Calculated properties

Calculations on KLaSe4Si (P21, monoclinic) (at 600 K) with r2SCAN+rVV10 yield a median free path (heat carriers) of 6.0 nm, a median speed (heat carriers) of 1.6 km/s and a median lifetime (heat carriers) of 3.4 ps.